Computed values

HISS run on F_O in low-density a-InGaZnO4 (5.53 g/cm³), at an O site originally bonded to Zn at 2.07 Å, In at 2.09 Å, In at 2.15 Å, Zn at 2.17 Å, Fermi level at the conduction band minimum, against ½F2 and ½O2 (remark: a learned potential made the glass; not checked against measurements; one site in one model; includes a lasting rearrangement of the glass) finished: energy of formation for charge state -1 = 0.07 eV